DFT results

When an Ag dopant on a Hf site in m-hafnium dioxide (charge +2, spin 1/2, about C1 symmetry, nucleus: Ag with 6 O at 1.95 to 2.10 Å, part of the defect, 2.84 Å from the atom with the most spin) is calculated with PBEsol on HSE06 geometries (remark: transition-metal guests' couplings missed their lab check), the isotropic ¹⁰⁷Ag hf constant is 1.89 MHz and the b(¹⁰⁷Ag) (A∥ = a + 2b) is 0.22 MHz.